## orthorhombic Cd4SSe2Te (space group Pmm2, No. 25)
DFT (LDA) results
ΔH_mix relative to Cd4S3Te (Pmm2) and Cd4Se3Te (Pmm2): -0.228 meV/atom